First-principles data

MACE-MPA-0 (machine-learned potential) gives MnFe<sub>7</sub> (space group #139) a lowest optical phonon at the zone centre (negative if imaginary) of 162.5 cm⁻¹. MACE-MPA-0 (machine-learned potential) predicts that Pu<sub>2</sub>Pt (space group #62) has a lowest optical phonon at the zone centre (negative if imaginary) of 30.03 cm⁻¹. GGA-PBEsol gives Nb<sub>11</sub>W (space group #71) a lowest optical phonon at the zone centre (negative if imaginary) of 100.6 cm⁻¹. PET-OMat-S (machine-learned potential) gives HfNiGe (space group P63mc) a lowest optical phonon at the zone centre (negative if imaginary) of 106.9 cm⁻¹. PET-MAD-S 1.6 (machine-learned potential) predicts that BaSn<sub>2</sub>Te<sub>3</sub> (space group #26) has a lowest optical phonon at the zone centre (negative if imaginary) of 20.04 cm⁻¹. MACE-MPA-0 (machine-learned potential) predicts that Ba<sub>2</sub>Pt<sub>2</sub>In (space group #15) has a lowest optical phonon at the zone centre (negative if imaginary) of 46.66 cm⁻¹. PET-OMat-S (machine-learned potential) predicts that Sc<sub>2</sub>HfIn (space group #123) has a lowest optical phonon at the zone centre (negative if imaginary) of 91.78 cm⁻¹. PET-OMAD-S+D3(BJ) (machine-learned potential) predicts that In<sub>6</sub>TeS<sub>3</sub>Se<sub>2</sub> (space group #8) has a lowest optical phonon at the zone centre (negative if imaginary) of 34.71 cm⁻¹. PET-MAD-S 1.6 (machine-learned potential) predicts that GaAl<sub>4</sub>PSb<sub>4</sub> (space group #44) has a lowest optical phonon at the zone centre (negative if imaginary) of 55.06 cm⁻¹. PET-MAD-S 1.6 (machine-learned potential) gives Pd<sub>7</sub>Ag<sub>6</sub> (space group #166) a lowest optical phonon at the zone centre (negative if imaginary) of 32.11 cm⁻¹. GGA-PBEsol gives Pt<sub>2</sub>Cu<sub>5</sub> (space group #15) a lowest optical phonon at the zone centre (negative if imaginary) of 72.83 cm⁻¹. r²SCAN predicts that Ti<sub>4</sub>SnTe<sub>8</sub> (space group #216) (remark: doubtful) has a lowest optical phonon at the zone centre (negative if imaginary) of -441.4 cm⁻¹. AM05 gives SrLa2Sn2 (space group P4/mbm) a lowest optical phonon at the zone centre (negative if imaginary) of 22.60 cm⁻¹. GGA-PBEsol gives Mg<sub>3</sub>Y<sub>3</sub>IrZn<sub>2</sub> (space group #189) a lowest optical phonon at the zone centre (negative if imaginary) of 83.10 cm⁻¹. GGA-PBEsol gives ZrTiSb2 (space group P21) a lowest optical phonon at the zone centre (negative if imaginary) of 98.29 cm⁻¹. PET-MAD-S 1.6 (machine-learned potential) gives PdAl4Si (space group I41/amd) a lowest optical phonon at the zone centre (negative if imaginary) of 133.6 cm⁻¹. SevenNet-0 (machine-learned potential) gives BaCdOS (space group #186) a lowest optical phonon at the zone centre (negative if imaginary) of 42.72 cm⁻¹. GGA-PBEsol gives LaPd<sub>7</sub>As<sub>2</sub> (space group #139) a lowest optical phonon at the zone centre (negative if imaginary) of 59.26 cm⁻¹. rVV10 gives Sn<sub>2</sub>Se<sub>3</sub> (space group #164) a lowest optical phonon at the zone centre (negative if imaginary) of 37.48 cm⁻¹. GGA-PBEsol gives Sc4C2SSe (space group P-6m2) a lowest optical phonon at the zone centre (negative if imaginary) of 110.8 cm⁻¹. PET-OMat-S (machine-learned potential) predicts that SrRh2Sn2 (space group I4/mmm) has a lowest optical phonon at the zone centre (negative if imaginary) of 80.96 cm⁻¹. SevenNet-l3i5 (machine-learned potential) predicts that Mg<sub>2</sub>Sc<sub>2</sub>Pd (space group #139) has a lowest optical phonon at the zone centre (negative if imaginary) of 80.42 cm⁻¹. GGA-PBEsol gives SrIrPdGa2 (space group P4/nmm) a lowest optical phonon at the zone centre (negative if imaginary) of 53.59 cm⁻¹. PET-MAD-S 1.6 (machine-learned potential) predicts that Ta8Mo (space group I4/mmm) has a lowest optical phonon at the zone centre (negative if imaginary) of 63.39 cm⁻¹. GGA-PBEsol gives CoNi<sub>3</sub>Cu<sub>2</sub> (space group #31) a lowest optical phonon at the zone centre (negative if imaginary) of 62.79 cm⁻¹. PET-OMAD-S (machine-learned potential) predicts that TiRuRhAl (space group #216) has a lowest optical phonon at the zone centre (negative if imaginary) of 228.2 cm⁻¹. GGA-PBEsol predicts that Ba<sub>3</sub>LaO<sub>4</sub> (space group #139) has a lowest optical phonon at the zone centre (negative if imaginary) of -59.54 cm⁻¹. PET-MAD-S 1.6 (machine-learned potential) gives Sc<sub>5</sub>Ru<sub>4</sub>In (space group #123) a lowest optical phonon at the zone centre (negative if imaginary) of 47.56 cm⁻¹. PET-OMat-S (machine-learned potential) predicts that Ga<sub>2</sub>V<sub>2</sub>O<sub>7</sub> (space group #12) has a lowest optical phonon at the zone centre (negative if imaginary) of 62.20 cm⁻¹. PET-MAD-S 1.6 (machine-learned potential) predicts that Tl<sub>2</sub>ZnF<sub>4</sub> (space group #139) has a lowest optical phonon at the zone centre (negative if imaginary) of 36.43 cm⁻¹. GGA-PBEsol gives HfNi<sub>2</sub>As<sub>2</sub> (space group #164) a lowest optical phonon at the zone centre (negative if imaginary) of 88.88 cm⁻¹. GGA-PBEsol gives ScMoC2 (space group P63/mmc) a lowest optical phonon at the zone centre (negative if imaginary) of 119.0 cm⁻¹.